Computed values

At the HSE level, C_O in baddeleyite (ZrO2) (O site with Zr coordination number 3 and average bond distance 2.09 Å, supercell moment 2 μB for charge +2, 1 μB for charge +1, metastable atomic arrangement for charge +2) (remark: one charge is never the lowest (negative U); such barriers missed their lab check, and real ones can be far lower) shows a classical electron trapping barrier from configuration-coordinate potential energy curves, defect charge +2 before capture of 0.75 eV and a Marcus barrier for electron capture in charge state +2 of 0.61 eV.

At the r²SCAN level, P on O's site in beta-Ga2O3 (C2/m) (on the O site with 3 Ga neighbours at a mean 1.91 Å, net spin 0 μB at charge +1 and 1 μB at charge 0, in a metastable form at charge +1) (remark: a lower electronic state was found; one charge is never the lowest (negative U); one vibration describes it poorly; the host also self-traps holes; such barriers missed their lab check, and real ones can be far lower) shows a classical barrier to hole trapping by the defect in charge state 0, from configuration-coordinate curves of 0.02 eV.

At the r²SCAN level, the Sn_Si-In_Si complex in c-Si (μ_tot(q = 0) = 1 μB, μ_tot(q = -1) = 0 μB) (remark: the pair isn't bound at some charges; from an extrapolated curve; such barriers missed their lab check, and real ones can be far lower) shows a classical electron trapping barrier from configuration-coordinate potential energy curves, defect charge 0 before capture of 0.35 eV and a classical barrier to hole trapping by the defect in charge state -1, from configuration-coordinate curves of 0.20 eV.

According to HSE, Lu on Hf's site next to a vacancy of O in monoclinic HfO2 (P21/c) (on the O site with 3 Hf neighbours at a mean 2.08 Å, net spin 0 μB at charge -1 and 1 μB at charge -2) (remark: the pair isn't bound at some charges; such barriers missed their lab check, and real ones can be far lower) has a classical electron trapping barrier from configuration-coordinate potential energy curves, defect charge -1 before capture of 0.14 eV.

According to DD-r²SCAN, the S_Ge-Bi_Ge complex in diamond-cubic Ge (Fd-3m, cubic) (μ_tot(q = +1) = 0 μB, μ_tot(q = 0) = 1 μB) (remark: it has rearranged away from the named sites; one charge is never the lowest (negative U); the carrier changes its orbital on the way; from an extrapolated curve; such barriers missed their lab check, and real ones can be far lower) has a classical electron trapping barrier from configuration-coordinate potential energy curves, defect charge +1 before capture of 0.01 eV, a Marcus barrier for electron capture in charge state +1 of 0.02 eV, a classical barrier to hole trapping by the defect in charge state 0, from configuration-coordinate curves of 0.07 eV and an E_b (Marcus), hole capture, q = 0 of 0.16 eV.

At the DD-r²SCAN level, Ti_B in cubic BAs (F-43m, cubic) (μ_tot(q = 0) = 1 μB, μ_tot(q = -1) = 2 μB) (remark: such barriers missed their lab check, and real ones can be far lower) shows a classical electron trapping barrier from configuration-coordinate potential energy curves, defect charge 0 before capture of 2.34 eV and a Marcus barrier for electron capture in charge state 0 of 2.34 eV.

At the HISS level, the v_C-Ge_Si complex in 4H-SiC (P63mc, hexagonal) (on the hexagonal site of Si and the quasi-cubic site of C, magnetic moment 0 μB at charge 0 and 1 μB at charge -1, metastable configuration at charge -1) (remark: from an extrapolated curve; such barriers missed their lab check, and real ones can be far lower) shows a classical electron trapping barrier from configuration-coordinate potential energy curves, defect charge 0 before capture of 0.00 eV.

At the HISS level, a vacancy of Y in cubic Y2O3 (Ia-3) (on the Y site with 6 O neighbours at a mean 2.28 Å, net spin 1 μB at charge 0 and 0 μB at charge -1) (remark: one charge is never the lowest (negative U); such barriers missed their lab check, and real ones can be far lower) shows a classical electron trapping barrier from configuration-coordinate potential energy curves, defect charge 0 before capture of 0.78 eV and a Marcus barrier for electron capture in charge state 0 of 0.70 eV.

According to HISS, the v_N-C_Si complex in β-Si3N4 (at the N site with 3 Si neighbors (average distance 1.73 Å), spin moment 0 μB in the +3 charge state and 1 μB in the +2 charge state) (remark: one charge is never the lowest (negative U); the carrier changes its orbital on the way; from an extrapolated curve; such barriers missed their lab check, and real ones can be far lower) has a classical electron trapping barrier from configuration-coordinate potential energy curves, defect charge +3 before capture of 0.86 eV.

According to HISS, the H_i-Ta_Hf complex in HfZrO4 (Pc, monoclinic) (spin-polarized, total moment 1 μB at charge state -1 and 0 μB at charge state -2, not the lowest-energy structure but a metastable one at charge state -1) (remark: a lower electronic state was found; such barriers missed their lab check, and real ones can be far lower) has a classical electron trapping barrier from configuration-coordinate potential energy curves, defect charge -1 before capture of 0.04 eV and a Marcus barrier for electron capture in charge state -1 of 0.03 eV.

According to DD-r²SCAN, Ni_Ti in rutile TiO2 (μ_tot(q = 0) = 0 μB, μ_tot(q = -1) = 1 μB) (remark: the same atoms are lower as another defect; the spin is unsure; a lower electronic state was found; depends on the cell's size; the host also self-traps holes; such barriers missed their lab check, and real ones can be far lower) has a classical barrier to hole trapping by the defect in charge state -1, from configuration-coordinate curves of 0.06 eV and an E_b (Marcus), hole capture, q = -1 of 0.06 eV.

At the HSE level, Os_In in cubic In2O3 (at the In site with 6 O neighbors (average distance 2.18 Å), spin moment 3 μB in the +2 charge state and 2 μB in the +1 charge state) (remark: the host also self-traps holes; such barriers missed their lab check, and real ones can be far lower) shows a classical barrier to hole trapping by the defect in charge state +1, from configuration-coordinate curves of 0.64 eV and an E_b (Marcus), hole capture, q = +1 of 0.65 eV.

At the HSE level, N_O in C-type Sc2O3 (μ_tot(q = +1) = 0 μB, μ_tot(q = 0) = 1 μB) (remark: a lower electronic state was found; the carrier changes its orbital on the way; one vibration describes it poorly; from an extrapolated curve; such barriers missed their lab check, and real ones can be far lower) shows a classical electron trapping barrier from configuration-coordinate potential energy curves, defect charge +1 before capture of 0.00 eV.

At the r²SCAN level, the v_O-In_Zn complex in wurtzite ZnO (spin-polarized, total moment 0 μB at charge state +3 and 1 μB at charge state +2, not the lowest-energy structure but a metastable one at charge state +2) (remark: one charge is never the lowest (negative U); the pair isn't bound at some charges; one vibration describes it poorly; one charge would lose its carrier to a band; such barriers missed their lab check, and real ones can be far lower) shows a classical barrier to hole trapping by the defect in charge state +2, from configuration-coordinate curves of 0.45 eV.

At the HISS level, the v_Ga-Zn_Ga complex in zinc-blende GaAs (μ_tot(q = 0) = 2 μB, μ_tot(q = -1) = 1 μB) (remark: the same atoms are lower as another defect; it has rearranged away from the named sites; one vibration describes it poorly; such barriers missed their lab check, and real ones can be far lower) shows a classical electron trapping barrier from configuration-coordinate potential energy curves, defect charge 0 before capture of 0.72 eV, a Marcus barrier for electron capture in charge state 0 of 0.04 eV and an E_b (Marcus), hole capture, q = -1 of 0.00 eV.

At the DD-r²SCAN level, Mo_Al in 2H-AlN (μ_tot(q = +2) = 1 μB, μ_tot(q = +1) = 2 μB) (remark: from an extrapolated curve; such barriers missed their lab check, and real ones can be far lower) shows a classical barrier to hole trapping by the defect in charge state +1, from configuration-coordinate curves of 0.42 eV.